Within r2SCAN ΔSCF on HSE06 geometries, a Si atom (bonded to 3 Si at 2.31 to 2.40 Å; 0.0 Å from the defect's centre; 0.7 Å into the Si from the interface) at a Si dangling bond (backed by three Si, a centre of the Pb family) (charge -1; 0.7 Å into the Si from the interface) in a stack of SiO2 on Si(001) under 1.5% biaxial tension (remark: atoms' shifts narrowly missed their lab check; one small model of the interface; the frozen core made Si's shifts 12% too large in test molecules) is found to have a core-level Si 2p binding-energy shift (relative to the mean line inside the Si without the defect) of -1.56 eV.